When Si substituting for Te (Si_Te) in zinc telluride (ZnTe) in F-43m, No. 216 (charge -2, no free-carrier scattering) is calculated with r2SCAN + T-matrix and Boltzmann transport (remark: this method missed its lab check on dopants that give free carriers; the defect's scattering is probably a little low; the change in the bonds probably reaches beyond the atoms calculated), the defect concentration for a 10% reduction in lattice thermal conductivity at 300 K is 3.2e+19 cm⁻³ and the defect concentration for a 50% reduction in lattice thermal conductivity at 300 K is 4.6e+20 cm⁻³.
We ran HSE06 (partly with r2SCAN force constants) + T-matrix and Boltzmann transport on Ta substituting for Ga (Ta_Ga) in zinc blende GaAs (charge +1, 1 unpaired electron, no free-carrier scattering) (remark: the same calculation in r2SCAN missed its lab check on dopants that give free carriers; the defect's scattering is probably a little low; leaves out scattering by the defect's spin or reorientation; from a small supercell, whose images affect the defect strongly; rough, as its distortion may be an artifact of one k-point; the force constants are rough) and found that its defect concentration for a 10% reduction in lattice thermal conductivity at 300 K is 4.9e+18 cm⁻³ and its defect concentration for a 50% reduction in lattice thermal conductivity at 300 K is 9.1e+19 cm⁻³.
We ran HSE06 (partly with r2SCAN force constants) + T-matrix and Boltzmann transport on Sn on C's site in 3C-SiC in F-43m (charge +3, 3 unpaired electrons, no free-carrier scattering) (remark: the same calculation in r2SCAN missed its lab check on dopants that give free carriers; the defect's scattering is probably a little low; leaves out scattering by the defect's spin or reorientation; may not be converged in the phonon mesh; from a small supercell, whose images affect the defect strongly) and found that its defect concentration for a 10% reduction in lattice thermal conductivity at 300 K is 2.6e+18 cm⁻³ and its defect concentration for a 50% reduction in lattice thermal conductivity at 300 K is 3.8e+19 cm⁻³.
We ran r2SCAN + T-matrix and Boltzmann transport on Y on In's site in bixbyite In2O3 in Ia-3 (C2-symmetric In site, charge +2, no free-carrier scattering) (remark: this method missed its lab check on dopants that give free carriers; the defect's scattering is probably a little low) and found that its defect concentration for a 10% reduction in lattice thermal conductivity at 300 K is 5e+19 cm⁻³ and its defect concentration for a 50% reduction in lattice thermal conductivity at 300 K is 8.3e+20 cm⁻³.
We ran PBEsol (partly with r2SCAN force constants) + T-matrix and Boltzmann transport on an interstitial H atom (H_i) in tetragonal GeO2 (charge +1, no free-carrier scattering, averaged over directions) (remark: the same calculation in r2SCAN missed its lab check on dopants that give free carriers; the defect's scattering is probably a little low) and found that its defect concentration for a 10% reduction in lattice thermal conductivity at 300 K is 1.2e+20 cm⁻³.
We ran HSE06 (partly with r2SCAN force constants) + T-matrix and Boltzmann transport on Mn at a substitutional site (Mn_Si) in diamond cubic Si in Fd-3m, No. 227 (charge +1, 2 unpaired electrons, no free-carrier scattering) (remark: the same calculation in r2SCAN missed its lab check on dopants that give free carriers; leaves out scattering by the defect's spin or reorientation; from a small supercell, whose images affect the defect strongly) and found that its defect concentration for a 10% reduction in lattice thermal conductivity at 300 K is 3.6e+18 cm⁻³ and its defect concentration for a 50% reduction in lattice thermal conductivity at 300 K is 7e+19 cm⁻³.
We ran r2SCAN + T-matrix and Boltzmann transport on Se substituting for O (Se_O) in corundum (Al2O3) (charge +4, Se relaxed off the site, like an interstitial beside a vacancy, no free-carrier scattering, averaged over directions) (remark: this method missed its lab check on dopants that give free carriers; the defect's scattering is probably a little low) and found that its defect concentration for a 10% reduction in lattice thermal conductivity at 300 K is 1e+19 cm⁻³ and its defect concentration for a 50% reduction in lattice thermal conductivity at 300 K is 1.6e+20 cm⁻³.
We ran r2SCAN + T-matrix and Boltzmann transport on W substituting for Al (W_Al) in w-AlN (charge +2, 1 unpaired electron, no free-carrier scattering, averaged over directions) (remark: this method missed its lab check on dopants that give free carriers; the defect's scattering is probably a little low; leaves out scattering by the defect's spin or reorientation; the force constants are rough) and found that its defect concentration for a 10% reduction in lattice thermal conductivity at 300 K is 1.2e+18 cm⁻³ and its defect concentration for a 50% reduction in lattice thermal conductivity at 300 K is 2.5e+19 cm⁻³.
We ran HSE06 (partly with r2SCAN force constants) + T-matrix and Boltzmann transport on an interstitial W atom (W_i) in cubic BAs (neutral) (remark: the same calculation in r2SCAN missed its lab check; from a small supercell, whose images affect the defect strongly) and found that its defect concentration for a 10% reduction in lattice thermal conductivity at 300 K is 1.8e+17 cm⁻³ and its defect concentration for a 50% reduction in lattice thermal conductivity at 300 K is 1.8e+18 cm⁻³.
When Na substituting for Ga (Na_Ga) in wurtzite GaN (charge +1, 3 unpaired electrons, no free-carrier scattering, averaged over directions) is calculated with r2SCAN + T-matrix and Boltzmann transport (remark: this method missed its lab check on dopants that give free carriers; the defect's scattering is probably a little low; leaves out scattering by the defect's spin or reorientation; the change in the bonds probably reaches beyond the atoms calculated; sensitive to a small gap between the defect's levels), the defect concentration for a 10% reduction in lattice thermal conductivity at 300 K is 3.7e+18 cm⁻³ and the defect concentration for a 50% reduction in lattice thermal conductivity at 300 K is 4.5e+19 cm⁻³.